DFT results

LAK on r2SCAN geometries gives an O atom (neighbours Ga at 1.81 Å (which has 4 O), Ga at 1.89 Å (4 O), In at 2.18 Å (6 O); 2.69 Å from the defect) at an O vacancy (charge +1; the missing O was bonded to 2 Ga and 1 Zn; nearest metals Ga at 1.8 Å, Ga at 1.8 Å, Zn at 2.2 Å, Ga at 3.2 Å and In at 3.4 Å) in amorphous InGaZnO4 of low density (5.24 g/cm³) (remark: a learned potential made the glass; this form is never the stable one in HSE06) a s-channel spin population in the atom's projector augmented-wave sphere of 0.006 electrons and a p-electron spin moment of the atom within its PAW sphere of 0.062 electrons. optB88-vdW//rev-vdW-DF2 gives CH3CH2CH2(a) → CH3CHCH2(a) + H(a) on the Cu(111) facet (remark: the same calculation in rev-vdW-DF2 missed its lab check) a barrier height from the adsorbed reactant to the transition state of 0.70 eV. rev-vdW-DF2 gives the band of the Ge-H stretch of GeH2 bonded to two Si (the higher in wavenumber of 2 such; one mode per cell) at the reacting site before the step Cl* + H* → HCl(g) (with both atoms from the first of two neighbouring top atoms that aren't dimerised (SiH-Cl and GeH-H); each site atom also has an outer H) on Si(001)-(2×1) slab with the remaining surface sites passivated by hydrogen (2.4 nm² supercell) an average length of the bonds undergoing the stretching vibration of 1.539 angstrom. r2SCAN+rVV10 gives the reaction In* + 3 F* + 2 HBr(g) → In vacancy + InFBr2(g) + 2 HF(g) at a top In atom (originally bonded to 3 O and 3 F) on F-covered bixbyite In2O3(111) with 3.4 F atoms per nm² (surface unit cell of 1.78 nm²) (remark: this method missed its lab check on which materials etch) an overall reaction energy per atom removed of 4.93 eV. scalar-relativistic Hartree-Fock predicts that an isolated neutral Mo–Au atom pair (most stable electronic state found, E = 0 for the dissociated atoms) (remark: not checked against measurements) has an interaction energy ΔE_int at 0.8 Å of 708.4 eV, an interaction energy ΔE_int at 0.9 Å of 425.6 eV, an interaction energy ΔE_int at 1 Å of 261.6 eV, an interaction energy ΔE_int at 1.1 Å of 164.6 eV, an interaction energy ΔE_int at 1.2 Å of 105.8 eV and an interaction energy ΔE_int at 1.3 Å of 69.41 eV. rev-vdW-DF2 predicts that SiH2Cl2 adsorbed on Rh(211) has a ΔZPVE on adsorption of 0 eV, a Bader charge on the adsorbate (net) of 0.05 e, a change in work function due to adsorption of one adsorbate per 1.07 nm² of -0.76 eV and a highest adsorbate normal-mode frequency (harmonic approximation) of 2189 cm⁻¹. optB88-vdW//rev-vdW-DF2 gives the reaction NiCl2* + SiH3* → NiCl* + SiH3Cl* on Ni-terminated δ-Ni2Si(100) (axes b < a < c) (remark: this method puts whole depositions too far uphill) a ΔE of reaction with adsorbates at infinite separation of 0.33 eV. rev-vdW-DF2//r2SCAN+rVV10 predicts that the reaction Hf(MeCp)2Me(OMe) → C14H19HfO* + H* (by C-H scission; Hf(MeCp)2Me(OMe) = methoxo(methyl)bis(methylcyclopentadienyl)hafnium) at a full inhibitor layer of pyridine (bound by pyridine → C5H4N* + ½ H2; 4.7 per nm²), less one molecule per cell, on bare (110) face of tungsten (1.48 nm² surface unit cell) (remark: not checked against measurements; a product has no bond to the surface, and might desorb; the reference layer relaxed to a lower form) has a reaction energy from the separated reactants to the adsorbed products of 0.29 eV.